BaSc2Se4 (No. 62) by r2SCAN+rVV10 → formation energy from the elements -2.14 eV/atom
Li2GeO3 (No. 12) by PBE0 → formation energy from the elements -2.03 eV/atom
Mg2InNbO6 (No. 146) by r2SCAN+rVV10 → formation energy from the elements -2.74 eV/atom
Sc2HCl (No. 156) by DFT (r2SCAN) → formation energy from the elements -1.05 eV/atom
LuSF (No. 129) by DFT (r2SCAN) → formation energy from the elements -3.22 eV/atom
CaRhGe (No. 129) by DFT (r2SCAN) → formation energy from the elements -0.82 eV/atom
Ta4VC5 (No. 87) by DFT (r2SCAN) → formation energy from the elements -0.65 eV/atom
BaAl2 (No. 191) by DFT (r2SCAN) → formation energy from the elements -0.26 eV/atom
Au2Bi (Fd-3m) by DFT (PBE) → formation energy from the elements -0.06 eV/atom
NdNi2Sb2 (No. 62) by DFT (r2SCAN) → formation energy from the elements -0.68 eV/atom
rock-salt ThS by DFT (r2SCAN) → formation energy from the elements -2.04 eV/atom; vs measured: formation enthalpy -94.5 kcal/mol (single crystal, 298 K)
PdInSn (No. 216) by DFT (r2SCAN) → formation energy from the elements -0.44 eV/atom
Ba4Y3Pb4 (P-42m) by DFT (PBE) → formation energy from the elements -0.45 eV/atom
ScCuSn (No. 216) by B3LYP → formation energy from the elements -0.58 eV/atom
Mn2Ni3Sn2 (No. 115) by DFT (r2SCAN) → formation energy from the elements -0.23 eV/atom
Li5AgO3 (No. 12) by DFT (r2SCAN) → formation energy from the elements -1.66 eV/atom